crystal, space group, functional, maximum spin magnetic moment on a single atom [μB]
GdCuO2, P63/mmc, r²SCAN, 6.739